DFT results

PET-OMat-S+D3(BJ) (machine-learned potential) predicts that orthorhombic P₂S₃ (space group Pnma, no. 62) has a shear modulus (VRH average) of 8.77 GPa, an isotropic Young's modulus in the Voigt–Reuss–Hill (VRH) scheme of 23.34 GPa and a VRH Poisson's ratio of 0.330.
r2SCAN+D3(BJ) gives triclinic ZnAs₂F₁₂ (space group P1̄, no. 2) (at 3 GPa) an electron effective mass m* of 0.73 mₑ.
PET-OMat-S (machine-learned potential) gives Ti2PtNi (space group P21/m) a minimum optical phonon frequency ω_min at the Γ point (imaginary modes negative) of 72.14 cm-1.
PBEsol gives tetragonal Cu₂NiPd₃ (space group P4/mmm, no. 123) (remark: without LO-TO splitting) a top zone-centre optical mode of 229 cm-1.